Q: What does GGA-PBEsol give for tetragonal MgAlGaSnAs4 in I-4?
A: The ΔHf is -0.31 eV/atom.

Task: estimate the rev-vdW-DF2 result for triclinic CdVO3 in P-1.
Answer: ΔHf -2.00 eV/atom

Task: estimate the HSE result for monoclinic NiV2S4 in C2/m (remark: doubtful: it includes the strain energy of another functional's geometry).
Answer: ΔHf -0.90 eV/atom

Task: estimate the GGA-PBEsol result for YPd4Sb2 in P42/mnm.
Answer: ΔHf -0.72 eV/atom

Task: estimate the r²SCAN result for U2Fe2Sn in P4/mbm.
Answer: ΔHf 0.10 eV/atom

Q: What does DFT-LDA give for an isolated sheet of triclinic BiTeSe4 in P-1 (thickness 1 layer)?
A: The ΔHf is 0.05 eV/atom.

Task: estimate the GGA-PBEsol result for cubic LaIrGe in P2_13.
Answer: ΔHf -0.80 eV/atom

Task: estimate the DFT-LDA result for Ti2Al in P63/mmc (remark: doubtful: it includes the strain energy of another functional's geometry).
Answer: ΔHf -0.30 eV/atom

Q: What does mBEEF give for monoclinic Ti2Nb3N5 in C2/m (remark: doubtful: it includes the strain energy of another functional's geometry)?
A: The ΔHf is -1.34 eV/atom.

Q: What does HSE give for Pd4Ag in R-3m (remark: doubtful: it includes the strain energy of another functional's geometry)?
A: The ΔHf is -0.03 eV/atom.

Q: What does MS-B86bl give for hexagonal HfNiGa in P-62m (remark: doubtful: it includes the strain energy of another functional's geometry)?
A: The ΔHf is -0.70 eV/atom.

Task: estimate the GGA-PBEsol result for monoclinic LiNb3O8 in P2_1/c.
Answer: ΔHf -2.69 eV/atom